* NiAs-type BiRh: isotropic Eliashberg theory in PBEsol, with spin-orbit coupling isotropic Eliashberg Tc with SOC 4.3 K